Calculated properties

wurtzite AlN(0001) capacitor with Ru(0001) electrodes under short-circuit boundary conditions, 8 cation planes thick, hcp Ru strained to fit the film, abrupt single-domain model, with 1/3 N removed for each outermost cation at its top interface by PBEsol on r²SCAN+rVV10 geometries (remark: not checked against measurements) => energy difference between the two polarisation directions (upward minus downward) 0.36 J/m2
a shorted capacitor of tetragonal (P4mm) PbTiO3 (001) between RuO2-ended SrRuO3(001) electrodes, 17 cation planes thick, ending in PbO, cubic perovskite SrRuO3 strained to fit the film, abrupt single-domain model, with Ca in place of all the outermost cations at its top interface by PBEsol on r²SCAN+rVV10 geometries (remark: not checked against measurements) => energy difference between the two polarisation directions (upward minus downward) -0.09 J/m2